First-principles data

According to PBEsol ΔSCF on HSE06 geometries, an N atom (bonded to 3 Si at 1.70 to 1.72 Å; 4.7 Å from the defect's centre; 3.7 Å into the amorphous Si4O5N2 from the interface) at interstitial H (charge -1; 4.2 Å into the amorphous Si4O5N2 from the interface) in a stack of Si(001)–Si<sub>4</sub>O<sub>5</sub>N<sub>2</sub> interface (remark: atoms' shifts narrowly missed their lab check; one small model of the interface) has a core-level N 1s binding-energy shift (relative to the mean line inside the amorphous Si4O5N2 without the defect) of -0.27 eV, an initial-state part of the N 1s shift (relative to the mean line inside the amorphous Si4O5N2 without the defect) of -0.45 eV and a final-state (screening) part of the N 1s shift (relative to the mean line inside the amorphous Si4O5N2 without the defect) of 0.18 eV.
According to rev-vdW-DF2, NH3 adsorbed on Ru(0001) precovered with 2.0 tmm per nm² (1.02 nm² cell, tmm: trimethylenemethane) has a net Bader charge on the adsorbate of 0.10 e, a work function change on adsorption of -0.54 eV and a highest harmonic wavenumber of the adsorbate of 3417 cm-1.
According to PBEsol on HSE06 geometries, Al on Ti's site next to a vacancy of O in anatase TiO2 [I41/amd] (charge +2, spin 1/2, about C1 symmetry, nucleus: Ti with 6 O at 1.86 to 2.05 Å, 2.05 Å from the atom with the most spin) (remark: the defect's images may have set the spin's place) has an isotropic ⁴⁷Ti hyperfine coupling a of 2.72 MHz, an axial ⁴⁷Ti hyperfine coupling b (A∥ = a + 2b) of -0.15 MHz, a quadrupole coupling eQVzz/h of ⁴⁷Ti of 16.0 MHz and a net spin on the atom (in its Voronoi cell) of -0.025 electrons.
According to transition-state theory on optB88-vdW//r2SCAN+rVV10, the reaction O-H* + MoO2Cl2 → O-MoO2Cl* + HCl at a full inhibitor layer of bis(dimethylamino)dimethylsilane (bound by SiMe2(NMe2)2 + H* → SiC4H12N* + C2H7N; 3.1 per nm²) on amorphous Ta<sub>2</sub>O<sub>5</sub> film surface with an areal OH density of 4.7/nm² (1.27 nm² supercell, gas pressure 10 Pa) (remark: not checked against measurements; an unconfirmed saddle; one patch of a glass that a learned potential made; the slab has a lower form; with estimated vibrations) has a Arrhenius activation energy of the reaction from the adsorbed state (400 °C) of 1.45 eV, a log10 of the rate constant of the reaction from the adsorbed state in s⁻¹ (400 °C) of 2.3, a log10 of the reverse rate constant in s⁻¹ (400 °C) of 12.5 and a log10 of the reaction probability per collision (400 °C) of -9.0.
According to LC-ωPBE-D3(BJ)/SMD//B3LYP-D4, neutral aqueous hydrolysis of Ge(SiH<sub>3</sub>)<sub>3</sub>–SiH<sub>3</sub> (a cluster mimicking SiGe) at the Ge–Si bond (alt. to lowest path found, direct mechanism with no adduct intermediate, pure H₂O, 3 additional explicit H₂O) (remark: this method missed its lab check; ωB97M-V's barriers for Ge and SiGe are far above those from measured etch rates) has a Gibbs energy barrier at 25 °C (largest rise from the reactants or any minimum reached first) of 243.7 kJ/mol.
At the transition-state theory on HSE06-D3(BJ)//r2SCAN+rVV10 level, Mo(CO)6 adsorbed on a full inhibitor layer of (dimethylamino)trimethylsilane (bound by SiMe3(NMe2) + H* → SiC3H9* + C2H7N; 2.8 per nm²) on amorphous SiO<sub>2</sub> film surface with an areal OH density of 4.1/nm² (1.45 nm² surface unit cell) (remark: not checked against measurements; one patch of a glass that a learned potential made; the slab has a lower form; with estimated vibrations) shows a Arrhenius activation energy of molecular desorption (250 °C) of 0.51 eV, a log10 of the rate constant of molecular desorption in s⁻¹ (150 °C) of 10.4, a log10 of the rate constant of molecular desorption in s⁻¹ (250 °C) of 11.5 and a log10 of the rate constant of molecular desorption in s⁻¹ (350 °C) of 12.3.
According to LAK on r2SCAN geometries, an O atom (bonded to 1 Ga and 3 Zn; 3.57 Å from the defect) at interstitial H (charge -1; as a hydroxyl; nearest metals In at 2.7 Å, In at 2.8 Å, In at 2.8 Å, Ga at 2.9 Å and Zn at 3.3 Å) in amorphous In-Ga-Zn oxide (In:Ga:Zn = 3:1:2) (remark: such values missed their lab check; a learned potential made the glass; it may ionize in a larger cell; metals trap two of the electrons, and in HSE06 such forms are almost never as stable as charge +1) has a quadrupole coupling C_Q of ¹⁷O of -2.33 MHz.
According to r2SCAN+rVV10 with HSE06 band edges, Cl on Se's site in 2H-WSe2 [P63/mmc] (in the growth that favours it most, with chemical potentials relative to the elements of -1.42 eV for Cl and -0.92 eV for Se) (remark: not checked against measurements) has a formation energy with Fermi level at valence band top (charge +1) of 0.44 eV, a formation energy with Fermi level at valence band top (charge -1) of 3.24 eV and a formation energy with Fermi level in mid gap of 1.19 eV.
At the TASK on r2SCAN+rVV10 geometries level, 2H-MoS2 (P63/mmc) with As on 6.25% of the S sites (2.3×10²¹ cm⁻³) (bulk layered crystal, periodic array of neutral dopants, at the undoped r2SCAN+rVV10 lattice, no spin-orbit coupling) (remark: the same calculation in HSE06 missed its lab check; the band edge that is followed isn't the host's outermost in this method) shows a computed change in the band gap (undoped host with as many holes in jellium) of 0.017 eV.
At the r2SCAN on r2SCAN+rVV10 geometries level, a C atom (bonded to H, 2 C and Ru; C-C 1.41 to 1.43 Å, C-Ru 2.19 Å; one of 2 alike) of gaseous tricarbonyl(1,3-cyclohexadiene)ruthenium (Ru(chd)(CO)3) (gas phase, single molecule) shows a Bader charge of C (ground state) of -0.18 e and a Bader charge of C (with the core hole, counting its charge) of -1.21 e.
At the LDA on PBEsol geometries level, randomly placed N vacancies in tetragonal Mo<sub>2</sub>N [No. 141] (concentration 36% on the nitrogen sublattice, 12.0 per 100 sites overall) (remark: the perfect host distorts too; even the perfect host changes shape in PBEsol, so it may not keep this structure; a cell changed shape, which a film might not allow) shows a density of states at the Fermi level of 0.67 states/(eV atom).
According to RPBE, an O vacancy near the interface of nitrided SiO2 on Si(001) (1.1 Å into the Si from interface 1, total charge 0, reaction: Si-Si + H2 → Si-H + H-Si) (remark: one path at one site in one model; not checked against measurements) has an energy of the initial state relative to the neutral site alone and H2 in the gas of 0.91 eV, an energy of the transition state relative to the neutral site alone and H2 in the gas of 2.71 eV and an energy of the final state relative to the neutral site alone and H2 in the gas of 1.27 eV.